According to r2SCAN meta-GGA, tetragonal LaMg4Sn2 (No. 136) has a reflectance (450 nm) of 56 %, a reflectance (550 nm) of 55 %, a reflectance (633 nm) of 58 % and a reflectance (650 nm) of 58 %.
At the r2SCAN meta-GGA level, ZrTiSb2 (P21) shows a states at the Fermi level per eV per atom of its element (Zr 4d) of 0.60, a states at the Fermi level per eV per atom of its element (Ti 3d) of 1.02, a states at the Fermi level per eV per atom of its element (Sb 5s) of 0.013 and a states at the Fermi level per eV per atom of its element (Sb 5p) of 0.11.
At the r2SCAN + SOC level, monoclinic Cu2SnI4 (No. 12) shows a r2SCAN gap with the coupling of 1.83 eV.
According to r2SCAN meta-GGA, monoclinic LaCuH4 (No. 11) has a quadrupole coupling size (Cu) of 14.0 MHz and a highest NQR line (Cu) of 7.26 MHz.